First-principles data

| compound | symmetry | method | remark | energy of mixing from Nb2SiSTe and Nb2SiSSe in the P3m1 structure [meV/atom] |
|---|---|---|---|---|
| Nb₆Si₃S₃Te₂Se | P31m, trigonal | SCAN+rVV10 | doubtful: it includes the strain energy of another functional's geometry | 1.199 |